Simulation summary

Within HSE06, V$_{Pd}$[0] in tetragonal CoPdSi (P4/nmm) (24-atom cell, μ$_i$ = μ$_i$(pure element)) (remark: doubtful: it includes the strain energy of another functional's geometry) is found to have a defect formation energy of 2.56 eV.

In$_{Sn}$[0] in tetragonal In$_2$SnTe (I$\bar{4}$2d) (32-atom cell, μ$_i$ = μ$_i$(pure element)) was studied in PET-OMat-S (machine-learned potential), where its defect formation energy equals 0.52 eV.

B$_{i}$[0] in tetragonal Ge$_2$Ni$_2$PdW (P4mm) (24-atom cell, μ$_i$ = μ$_i$(pure element)) was studied in r2SCAN, where its defect formation energy equals 0.95 eV.

Within PBEsol, V$_{Ga}$[0] (site 3 of 5) in tetragonal Ba$_2$CuGa$_7$ (P4mm) (30-atom cell, μ$_i$ = μ$_i$(pure element)) (remark: doubtful) is found to have a defect formation energy of 1.49 eV.

Within PBEsol, a neutral W-on-Ti antisite (site 3 of 4) in Ti4WAl2C3 (R3m) (40-atom cell, from the pure elements) is found to have a defect formation energy of 0.79 eV.

Within PET-MAD-S 1.6 (machine-learned potential), Se$_{Te}$[0] in trigonal SSe$_4$TeZr$_3$ (P3m1) (36-atom cell, μ$_i$ = μ$_i$(pure element)) (remark: doubtful: it includes the strain energy of another functional's geometry) is found to have a defect formation energy of -0.78 eV.

Within PET-MAD-S 1.6 (machine-learned potential), V$_{Y}$[0] (14-fold site) in orthorhombic GaNY$_3$ (Cmcm) (30-atom cell, μ$_i$ = μ$_i$(pure element)) is found to have a defect formation energy of 2.30 eV.

Within r2SCAN, V$_{Au}$[0] in orthorhombic AuIr$_3$Si$_4$Y$_2$ (C222) (40-atom cell, μ$_i$ = μ$_i$(pure element)) is found to have a defect formation energy of 0.62 eV.

Within LDA, B$_{i}$[0] in monoclinic Al$_4$Cu$_3$Pt$_2$ (P2/m) (36-atom cell, μ$_i$ = μ$_i$(pure element)) (remark: doubtful: it includes the strain energy of another functional's geometry) is found to have a defect formation energy of 0.49 eV.

Zn$_{Ru}$[0] in tetragonal RuSc$_4$Zn (P4/mmm) (24-atom cell, μ$_i$ = μ$_i$(pure element)) was studied in PBEsol, where its defect formation energy equals 0.63 eV.

Within r2SCAN, V$_{Ir}$[0] (site 1 of 3) in orthorhombic AuIr$_5$Zn$_6$ (Immm) (24-atom cell, μ$_i$ = μ$_i$(pure element)) is found to have a defect formation energy of 0.20 eV.

A neutral Pb-on-Te antisite (site 3 of 3) in Pb3Zn2S2Te3 (Cm) (30-atom cell, from the pure elements) was studied in LDA (remark: doubtful: it includes the strain energy of another functional's geometry), where its defect formation energy equals 1.86 eV.